hexagonal ScHBr2 in P63/mmc, no. 194 by rVV10 → volume 19.6 Å³/atom
orthorhombic AlNbO4 (aluminum niobate) in Cmmm, no. 65, (100) biaxial strain, ε = +1% by MACE-MPA-0+D3(BJ) (machine-learned potential) → volume 10.7 Å³/atom
monoclinic Sr-Ir-Cd compound Sr2IrCd in Cm, no. 8, (001) biaxial strain, ε = +1.5% by HSE06 → volume 36.3 Å³/atom
tetragonal strontium palladium arsenide (SrPdAs) in I41md, no. 109 by GGA-PBEsol → volume 22.7 Å³/atom